First-principles data

Q: What does hybrid DFT (HSE06) give for Sb4In2Se3S5Cl2 (P1) (remark: doubtful: it includes the strain energy of another functional's geometry)?
A: The energy of mixing from Sb2InSe4Cl and Sb2InS4Cl in the C2/m structure is 12.80 meV/atom.